Computed values

Calculations on the reaction Si-O + CH3OH → Si-OCH3 + H-O of one molecule with one Si-O bond in HfSiO4 in the amorphous state (one scissile bond (1.62 Å, chosen for a low TS), attacked Si center bound to 4 O, leaving-group O to 1 Si and 2 Hf at 93° and 171° to the scissile bond) with r2SCAN+rVV10 (remark: barely checked against measurements; a learned potential made the glass; other bonds change too; probably about 0.2 eV too low, to judge by coupled cluster on molecules; the search is unsure in glasses with a metal; the highest of 2 saddles; the attacked bond doesn't fully break; a higher saddle may lie on the way) yield a transition-state energy (relative to the free gas and the empty glass) of 0.57 eV. With rev-vdW-DF2, we obtain for the band of the antisymmetric C-H stretch of CH3 bonded to C (6 modes per cell) at the reacting site after the step O-HfCl3* + tBuOH → O-HfCl2(OtBu)* + HCl (earlier: HfCl4 binds at O-H and loses Cl as HCl) on α-cristobalite SiO2(101) surface with 4.9 single silanol groups per nm² (cell covering 1.6 square nanometres) (remark: such values missed their lab check in r2SCAN+rVV10; the product may have lower forms) a harmonic wavenumber (intensity-weighted mean) of 3018 cm-1.